Computed values

Formula	Space group	Theory	Remark	ΔHf [eV/atom]
TaSbCl	P3m1	r²SCAN	doubtful: it includes the strain energy of another functional's geometry	-0.44